DFT results

Q: What does LDA give for BeTe in Cmc21?
A: The V/N is 21.4 Å³ per atom.

Q: What does HSE06 give for SrAuAs in P-6m2, #187 (at the lattice parameters of SrAuP) (remark: without LO-TO splitting)?
A: The highest optical phonon frequency at Γ is 209 cm-1.